Computed values

ωB97X-D3(BJ) gives the reactant complex of the gas-phase reaction Hf(CH3O)(MeCp)2(CH3) + HOSiH2OSiH2OH → Hf(OSiH2OSiH2OH)(CH3O)(MeCp)2 + CH4 (singlet; path: direct proton transfer from the second OH; second reactant: a molecular model of a pair of neighbouring silanols; surface modeled: silica) an entropy difference ΔS vs. free reactants (298 K, 1 bar) of -215.3 J/(mol K) and a q_Hirshfeld (first reactant fragment) of 0.18 e. ωB97X-D3(BJ) predicts that the reactant complex of the gas-phase ligand exchange W((CH3)3CN)2(N(CH3)2)2 + SiH2Cl2 → W((CH3)3CN)2(N(CH3)2)Cl + SiH2ClN(CH3)2 (multiplicity: singlet) has an entropy difference ΔS vs. free reactants (298 K, 1 bar) of -208.7 J/(mol K) and a q_Hirshfeld (first reactant fragment) of 0.24 e.